Computed values

polar o-phase (Pca21) HfO2 (101) film with 8 layers of metal ions and vacuum on both sides, polar c axis, -1.5% in-plane biaxial strain, unpassivated by HSE06 on r²SCAN+rVV10 geometries (remark: not checked against measurements; it may have no barrier to the lower form; only metastable; the k-mesh can miss a band edge) → bulk-based EA of the positively polarized surface -0.08 eV, electron affinity (EA) based on the bulk conduction band edge, on the face with negative polarisation charge 2.94 eV
M-phase (P21/c) ZrO2 (111) film with 5 layers of metal ions and vacuum on both sides, -3% in-plane biaxial strain, unpassivated by one-shot HSE06 on r²SCAN+rVV10 orbitals and geometries (remark: not checked against measurements; the k-mesh can miss a band edge) → depth of the conduction band minimum below the vacuum level, averaged over both faces 2.28 eV
freestanding corundum-type Al2O3 (α phase, R-3c) nanosheet with (0001) faces and a thickness of 7 cation layers, bare (2×2) cell, 1 La_Al per 78 Å², dopants in the outermost cation layer, indexed on a 4.8 × 4.8 × 13.0 Å cell by one-shot HSE06 on r²SCAN+rVV10 orbitals and geometries (remark: not checked against measurements; the lowest empty level may be a vacuum state; the k-mesh can miss a band edge) → depth of the conduction band minimum below the vacuum level of the face near the dopants 0.72 eV, electron affinity of the far surface 2.17 eV, calculated electronic band gap (counting any surface states) 5.10 eV
M-phase (P21/c) Hf0.5Zr0.5O2 (-101) film with 8 layers of metal ions and vacuum on both sides, alternating Hf/Zr layers, coverage of 5 H2O per 35 Å² surface cell on each side by one-shot HSE06 on r²SCAN+rVV10 orbitals and geometries (remark: not checked against measurements; some molecules are loosely bound and turn easily; sensitive to the arrangement of H; the k-mesh can miss a band edge) → depth of the conduction band minimum below the vacuum level, averaged over both faces 1.19 eV
a free-standing (101) film of 6 cation layers cut from anatase (I41/amd) TiO2, 2×1 cell, bare, doped with 1 Al for Ti and 1 F for O per 39 Å² cell, dopants in the outermost cation layer by one-shot HSE06 on r²SCAN+rVV10 orbitals and geometries (remark: not checked against measurements; one-shot gaps come out too wide in this compound; the k-mesh can miss a band edge) → depth of the conduction band minimum below the vacuum level of the face near the dopants 4.34 eV, electron affinity of the far surface 4.26 eV, calculated electronic band gap (counting any surface states) 4.13 eV
a free-standing (110) film of 10 cation layers cut from zinc blende (F-43m) GaN, indexed on a 4.5 × 4.5 × 4.5 Å cell, 2×2 cell, with 6 H2O taken up on each face per 57 Å² cell by one-shot HSE06 on r²SCAN+rVV10 orbitals and geometries (remark: not checked against measurements; some molecules are loosely bound and turn easily; sensitive to the arrangement of H; the k-mesh can miss a band edge) → electron affinity from the bulk CBM, averaged over both surfaces 2.78 eV
a free-standing (001) film of 6 cation layers cut from brookite (Pbca) TiO2, indexed on a 9.2 × 5.4 × 5.1 Å cell, with 1 × (O replaced by 2 Cl) on each face per 50 Å² cell by r²SCAN+rVV10 (remark: not checked against measurements; the k-mesh can miss a band edge) → electron affinity from the bulk CBM, averaged over both surfaces 5.81 eV
free-standing 8-cation-layer (11-20) slab of hexagonal P-3m1 La2O3, HF adsorbed on both surfaces at 2 per 41 Å² each, indexed to lattice parameters 3.9, 3.9 and 6.1 Å by one-shot HSE06 on r²SCAN+rVV10 orbitals and geometries (remark: not checked against measurements; sensitive to the arrangement of H; the k-mesh can miss a band edge) → electron affinity from the bulk CBM, averaged over both surfaces 0.48 eV
unsupported 6-cation-layer slab model of the rutile (P42/mnm) TiO2 (110) surface, 2×1 cell, bare, 1 Ca on Ti sites and 1 O vacancy per 38 Å² cell, dopants in the middle layers by one-shot HSE06 on r²SCAN+rVV10 orbitals and geometries (remark: not checked against measurements; one-shot gaps come out too wide in this compound; the k-mesh can miss a band edge) → electron affinity (EA) at the higher-vacuum-level face 4.69 eV, electron affinity χ at the face with the lower vacuum level 4.32 eV, calculated electronic band gap (counting any surface states) 3.77 eV
freestanding SnO2 thin film with (001) surfaces and 10 cation layers derived from the orthorhombic α-PbO2-type structure (Pbcn), Miller indices referred to a 4.7 × 5.7 × 5.2 Å cell, clean surface by r²SCAN+rVV10 (remark: not checked against measurements; the k-mesh can miss a band edge) → electron affinity from the bulk CBM, averaged over both surfaces 6.17 eV